Computed values

NiPt7Si8 in Pm, monoclinic was studied in r²SCAN, where its E_form equals -0.66 eV atom⁻¹.

Bi6SeO12 in R-3, rhombohedral was studied in r²SCAN, where its E_form equals -1.12 eV atom⁻¹.

Within r²SCAN, Ba2CaO3 in P-3m1, trigonal is found to have an E_form of -2.82 eV atom⁻¹.

tetragonal chromium monoboride in I4_1/amd, tetragonal was studied in r²SCAN, where its E_form equals -0.42 eV atom⁻¹. Measurements on CrB (Cmcm) find a formation enthalpy of -75.3 kJ/mol, or -0.39 eV/atom (298.15 K).

Y2Hg9Ge4F24 in P-1, triclinic was studied in r²SCAN+D4, where its E_form equals -2.42 eV atom⁻¹.

Within r²SCAN+rVV10, CsSbTe4 in C2/c, monoclinic is found to have an E_form of -0.36 eV atom⁻¹.

Within r²SCAN+U, TiV2O7 in C2 is found to have an E_form of -2.57 eV atom⁻¹.

WSeS in P63mc was studied in HSE06+D3, where its E_form equals -0.77 eV atom⁻¹.

Within r²SCAN, Li3Mg4Ti2Nb3Ag6Sn2 in P4/mmm, tetragonal is found to have an E_form of -0.20 eV atom⁻¹.

Within r²SCAN, Ca2Bi2TiTa2O12 in P1, triclinic is found to have an E_form of -2.82 eV atom⁻¹.

Within r²SCAN, Zn5Ga12O2N14 in Imm2, orthorhombic is found to have an E_form of -0.59 eV atom⁻¹.

Within r²SCAN, Ag2CdSnSe4 in Pc is found to have an E_form of -0.42 eV atom⁻¹. Measurements on Ag2CdSnSe4 (orthorhombic, Cmc21) find a formation enthalpy of -300.8 kJ/mol (298 K, EMF).

Bi2Ti2O7 in Ima2 was studied in r²SCAN, where its E_form equals -2.42 eV atom⁻¹.

MgAl2SiP4 in I-42m, tetragonal was studied in r²SCAN+rVV10, where its E_form equals -0.62 eV atom⁻¹.

Cs5SnAs2P in Pnma was studied in r²SCAN+rVV10, where its E_form equals -0.58 eV atom⁻¹.

Al2TiV2O10 in P2_1/m, monoclinic was studied in r²SCAN+U, where its E_form equals -2.86 eV atom⁻¹.

TlNbI3Br2Cl in P1, triclinic was studied in r²SCAN+rVV10, where its E_form equals -0.85 eV atom⁻¹.

ordered Ge0.5Si0.5 in P2_1, monoclinic was studied in HSE06, where its E_form equals 0.01 eV atom⁻¹.

Within r²SCAN0, CaHgO2 in Cmcm, orthorhombic is found to have an E_form of -1.83 eV atom⁻¹.

Within vdW-DF-cx, Rh3Ge2Sb in P6/mmm, hexagonal is found to have an E_form of -0.38 eV atom⁻¹.

Within r²SCAN+rVV10, FeTe2 (iron ditelluride) in Pa-3, cubic is found to have an E_form of -0.06 eV atom⁻¹. As measured, FeTe2 (ε, Pnnm) has a formation enthalpy of -17.3 kcal/mol (298 K).

Y4RhH12 in Im-3m was studied in r²SCAN, where its E_form equals -0.47 eV atom⁻¹.

Within r²SCAN, PaNbO5 in Pnma, orthorhombic (no spin) is found to have an E_form of -3.38 eV atom⁻¹.

Cu4S5 in I-42m was studied in r²SCAN+rVV10, where its E_form equals -0.12 eV atom⁻¹.

Within r²SCAN, IrBe5 in F-43m, cubic is found to have an E_form of -0.43 eV atom⁻¹.

Within r²SCAN, Cs2Ag2GeTe4 in Ibam, orthorhombic (no spin) is found to have an E_form of -0.60 eV atom⁻¹.

SmNiB4 in Cmmm was studied in r²SCAN, where its E_form equals -0.50 eV atom⁻¹.

ScAlTiO5 in Pnma, orthorhombic was studied in r²SCAN, where its E_form equals -3.45 eV atom⁻¹.

Within r²SCAN+rVV10, C49 titanium disilicide is found to have an E_form of -0.58 eV atom⁻¹. When TiSi2 (orthorhombic, Fddd) is measured, the formation enthalpy is -42.9 kcal/mol.

Within r²SCAN, Ti2Mo2N3 in I4/mmm, tetragonal is found to have an E_form of -1.19 eV atom⁻¹.

Within r²SCAN+rVV10, TlSbSe2 in P-1, triclinic is found to have an E_form of -0.39 eV atom⁻¹.

CrFeNi2B4 in Pmm2, orthorhombic was studied in r²SCAN, where its E_form equals -0.28 eV atom⁻¹.